Simulation summary

Crystal, System, Method, Remark, Electric quadrupole interaction constant C_Q(⁶⁷Zn) [MHz]
amorphous In-Ga-Zn oxide (In:Ga:Zn = 1:3:6), "Zn atom (bonded to 5 O; 3.97 Å from the defect) at an O vacancy holding two H (charge +2; as one H on metal and a hydroxyl; the missing O was bonded to 1 Ga and 3 Zn; nearest metals Ga at 1.7 Å, Zn at 2.0 Å, Zn at 2.1 Å, Zn at 2.4 Å and Ga at 3.3 Å)", HSE06 on r2SCAN geometries, such values missed their lab check; a learned potential made the glass; includes a lasting rearrangement of the glass, 28.6
amorphous InGaZnO4, "Zn atom (bonded to 5 O; 3.22 Å from the defect) at interstitial H (charge -1; as a hydroxyl; nearest metals Ga at 2.3 Å, Ga at 2.4 Å, Ga at 2.7 Å, Zn at 2.7 Å and Zn at 2.7 Å)", LAK on r2SCAN geometries, "such values missed their lab check; a learned potential made the glass; the structure isn't a minimum in HSE06; it may ionize in a larger cell; metals trap two of the electrons, and in HSE06 such forms are almost never as stable as charge +1; includes a lasting rearrangement of the glass", 14.7